crystal; space group; case; method; remark; solution energy E_sol at solute saturation [eV]; change in volume on solute incorporation [Å³ per solute atom]
Cu3Mg2Si; P63/mmc; dilute solid solution of ruthenium; DFT (r2SCAN); it replaces Cu; 0.54; 3.4